antifluorite Li2Se (Fm-3m), Cl substituting for Se, 1 in 16; DFT (PBE); computed widest band gap in the vicinity of the Fermi level: 2.767 eV; computed ε(lowest unoccupied) − ε(highest occupied): 0.000 eV
LaCuSb2 (P4/nmm), Cu_Sb[0] (4-fold site), pure-element reservoirs, 32-atom supercell; AM05 (remark: doubtful: it includes the strain energy of another functional's geometry); ΔE_f: 2.12 eV
In3Sn (Cm), (0 1 0) face, 11.0 Å thick; r²SCAN+D3(BJ)+SOC (remark: doubtful); DOS near E_F (about ±0.2 eV): 0.221 states/eV per atom
CsCoCl3 (P63/mmc); r2SCAN meta-GGA; ΔE_f: -1.59 eV per atom